aqueous oxidation of the Ge-Ge bond of Ge(OH)2-Ge on an edge of a ten-atom cage cut from germanium and capped with H, as on a (100) face (a cluster model of germanium) by H2O2, 3 further explicit waters, etchant at 1 mol/L, one-step oxidation
functional: r²SCAN-D4/SMD//B3LYP-D4
remark: this method missed its lab check; the change with temperature is unreliable; ωB97M-V's barriers for Ge and SiGe are far above those from measured etch rates
base-10 logarithm of the per-bond Eyring rate in s⁻¹ at 80 °C and an etchant concentration of 1 mol L⁻¹: -1.6